compound, space group, system, method, ionization energy [eV]
InBiS2, C2/m, "(010) surface, 3.7 Å film", hybrid DFT (HSE06), 5.73